| compound | system | functional | strain energy [meV/atom] | uniaxial stress σ (positive in tension) [GPa] |
|---|---|---|---|---|
| rhombohedral aluminium carbide | uniaxial strain ∥ [0001]: +2.4% | DFT (LDA) | 7.133 | 8.335 |